Calculated properties

* Ba$_{2}$Pd$_{3}$O$_{5}$ (Cmmm, orthorhombic), at a pressure of 5 GPa: PBEsol calculated energy band gap 0.00 eV
* potassium hexafluoroantimonate (KSbF$_{6}$) (R$\bar{3}$, rhombohedral), in the KUF$_{6}$ lattice: HSE06 calculated energy band gap 7.53 eV
* HgGaCl$_{4}$ (P$\bar{1}$, triclinic), -2.4% strain applied along the [100] axis: DD-PBE0 calculated energy band gap 4.99 eV
* ZrPd2NiSi4 (Pm): OFR2 calculated energy band gap 0.00 eV
* Cs$_{2}$Pt$_{4}$SeS$_{5}$ (Cm, monoclinic): evGW0@r2SCAN calculated energy band gap 2.26 eV
* ScMnBr$_{5}$ (C2/c, monoclinic): HISS calculated energy band gap 4.59 eV
* ordered Cd$_{0.4}$Hg$_{0.6}$Se (R3m, rhombohedral): PBEsol0 calculated energy band gap 0.67 eV
* Mo$_{3}$Si$_{5}$C$_{8}$ (P3m1, trigonal): r²SCAN calculated energy band gap 0.00 eV
* Zr$_{3}$TaNb$_{8}$ (R3m, rhombohedral), +1% biaxial strain parallel to (10$\bar{1}$0), zero out-of-plane strain: HSE06 calculated energy band gap 0.00 eV
* Bi3SbSe2Te4 (Pm), -2% biaxial strain in the (010) plane: evGW0@r2SCAN calculated energy band gap 0.33 eV
* hexagonal La2O2S (P-3m1): HSE06 calculated energy band gap 4.09 eV
* Fr$_{2}$PtH$_{4}$ (I4/mmm, tetragonal): M06-SX calculated energy band gap 3.28 eV
* CaYSeS (P4mm, tetragonal): HISS calculated energy band gap 0.00 eV
* Sn$_{5}$SSe$_{3}$Te (I4mm, tetragonal), -1% strain applied along the [001] axis: HSE06 (remark: doubtful: the gap is so narrow that the bands may be crossed or inverted) calculated energy band gap 0.12 eV
* Cu3Mg (Pm-3m): r²SCAN calculated energy band gap 0.00 eV
* Mg$_{6}$SnSiNF (F$\bar{4}$3m, cubic), -1.6% strain applied along the [111] axis: optB88-vdW calculated energy band gap 0.00 eV
* C$_{10}$H$_{10}$Cl$_{4}$N$_{2}$Pt (C2/m, monoclinic): HSE06+D3(BJ) calculated energy band gap 1.99 eV
* TlCrF$_{6}$ (R$\bar{3}$, rhombohedral), +1.5% biaxial strain parallel to (0001), zero out-of-plane strain: SOGGA11-X calculated energy band gap 6.14 eV
* Nb$_{3}$W$_{4}$Mo (I4/mmm, tetragonal): SOGGA calculated energy band gap 0.00 eV
* Ge4SSe2Te (P2/m): LDA calculated energy band gap 0.00 eV
* C$_{2}$HgN$_{2}$S$_{2}$ (Cmce, orthorhombic): HSE06+D3(BJ) calculated energy band gap 2.56 eV
* ZrCrGe (I4/mmm): r²SCAN (remark: not the ground state; doubtful) calculated energy band gap 0.00 eV
* Cu2CdGeSe2Te2 (P1): r2SCANh calculated energy band gap 0.71 eV
* Hf$_{4}$SnS$_{6}$Se$_{4}$ (P3m1, trigonal), at a pressure of 0.5 GPa: B1WC calculated energy band gap 1.31 eV
* C$_{10}$H$_{8}$N$_{2}$S (P$\bar{1}$, triclinic): r2SCAN+D3(BJ) calculated energy band gap 3.23 eV
* CuAuLi$_{8}$ (I4$_{1}$/a, tetragonal): r²SCAN calculated energy band gap 0.00 eV
* In$_{2}$Al$_{4}$As$_{5}$Bi (P3m1, trigonal): SOGGA calculated energy band gap 0.00 eV
* ordered NbW$_{0.8}$Mo$_{0.2}$ (P4/mmm, tetragonal): HSE06 calculated energy band gap 0.00 eV
* CrPt4 (I4/m): optB88-vdW (remark: not the ground state) calculated energy band gap 0.00 eV
* tetragonal double perovskite Cs$_{2}$AgAuCl$_{6}$, +2.4% strain along [001], no Poisson relaxation: rSCAN calculated energy band gap 0.71 eV
* Sn$_{3}$SiO (Cmcm, orthorhombic): PBEsol calculated energy band gap 0.00 eV
* AgAu (Pmma): HSE06 calculated energy band gap 0.00 eV